crystal; symmetry; case; method; remark; result
PbHg3S2Te2; Amm2; -; DFT-PBEsol; -; "hole mass (harmonic mean over directions) 0.447 m_e; shear modulus (Hill average) 13.18 GPa; Young's modulus (Hill average) 35.89 GPa; Poisson's ratio (Hill average) 0.361; longitudinal speed of sound in a polycrystal 2.791 km/s"
CrMn2Ga; Fm-3m; -; SOGGA; doubtful; "elastic constant C12 181.9 GPa; elastic constant C44 130.4 GPa; largest spin moment on one atom 0.951 μB; Poisson's ratio (Hill average) 0.307; longitudinal speed of sound in a polycrystal 6.515 km/s; transverse speed of sound in a polycrystal 3.436 km/s"
KTlPb2Cl6; R3; -; DFT-PBEsol; -; mean electron effective mass 0.96 m_e
NiCu2In4; R-3m; -; SevenNet-0 (machine-learned potential); -; "elastic constant C44 23.24 GPa; Poisson's ratio (Hill average) 0.394; longitudinal speed of sound in a polycrystal 3.496 km/s; transverse speed of sound in a polycrystal 1.461 km/s; elastic Debye temperature 182.1 K"
RbAlTe2; I4/mcm; keeping the KAlTe2 lattice; GW (G₀W₀@r2SCAN); -; calculated band gap 3.1 eV
SO2; Aea2; -; HSE06+D3; -; lowest optical phonon at the zone centre (negative if imaginary) 50.74 cm⁻¹
MgCu2SiS2Te2; C2; -; EV93; doubtful; hole mass (harmonic mean over directions) 0.571 m_e
CoNiCuSn2; P3m1; -1% biaxial strain in the (11-20) plane; DFT-r2SCAN; without LO-TO splitting; highest zone-center phonon frequency 272 cm-1